First-principles data

MgCp2 adsorbed on amorphous SiO2 with 4.1 OH per nm², coverage 0.69 per nm², intact | RPBE-D3//r2SCAN+rVV10 (remark: the same calculation in r2SCAN+rVV10 missed its lab check; partly dissociated, with a bond stretched by over 18%; one small patch, and a learned potential made the glass; the surface is metastable, as it has a lower form) | adsorption energy (negative if bound) -0.91 eV
ZnMe2 adsorbed on amorphous Al2O3 with 7.2 OH per nm², coverage 0.90 per nm², intact | rev-vdW-DF2//r2SCAN+rVV10 (remark: not checked against measurements; one small patch, and a learned potential made the glass; the surface is metastable, as it has a lower form) | adsorption energy (negative if bound) -0.64 eV
AlHMe2 adsorbed on Si(100)-(2×1), with one H on each dimer atom, coverage 0.85 per nm², intact | rev-vdW-DF2//r2SCAN+rVV10 (remark: not checked against measurements; counts from the monomer, though the vapour can be largely dimers; at best metastable, as a reacted form is lower in r2SCAN+rVV10) | adsorption energy (negative if bound) -0.65 eV
InMe3 adsorbed on fluorinated monoclinic HfO2(001), with 7.6 bridging F per nm², coverage 0.95 per nm², intact | ωB97M-V//r2SCAN+rVV10 (remark: not checked against measurements; one of several forms of this termination; the surface is metastable, as it has a lower form) | adsorption energy (negative if bound) -1.24 eV
CoCp2 adsorbed on bare TiN(100), coverage 0.86 per nm², intact | vdW-DF2 (remark: the same calculation in r2SCAN+rVV10 missed its lab check) | adsorption energy (negative if bound) -0.63 eV
Ru(CH2CHCHCH2)(PhEt) adsorbed on Ru(0001) precovered with 10.1 H per nm², 1.59 nm² cell, PhEt: ethylbenzene | optB88-vdW//rev-vdW-DF2 (remark: the same calculation in rev-vdW-DF2 missed its lab check on clean surfaces; the search may have missed a lower arrangement of the layer) | adsorption energy E_ads (negative = bound) -2.75 eV | adsorption energy relative to that on the clean surface (positive = destabilized) 0.50 eV